O vacancy in the vicinity of the a-InGaZnO₄/a-HfO₂ interface, site with 1 Ga and 2 In neighbors in amorphous InGaZnO₄, 5.2 Å away from interface 2
functional: HSE06
remark: one site in one model; shallow levels aren't counted; includes a wider rearrangement of the stack; a lower structure may be missing
stable charge q between the valence and conduction band edges of a-InGaZnO₄: 2 e

O-deficient site (V_O) with added Cl close to the a-SiO₂/a-InGaZnO₄ interface, depth in a-InGaZnO₄ = 0.8 Å, relative to interface 1
functional: TASK
remark: one site in one model; shallow levels aren't counted
stable charge q between the valence and conduction band edges of a-InGaZnO₄: 1 e

near-interfacial H_i defect in an a-Al₂O₃/a-InGaZnO₄ stack, amorphous InGaZnO₄ layer, 6.5 Å away from interface 2, bonded to 1 oxygen when the charge is +1 and to 2 zinc when it is -1
functional: TASK
remark: one site in one model; shallow levels aren't counted
stable charge q between the valence and conduction band edges of a-InGaZnO₄: 1 e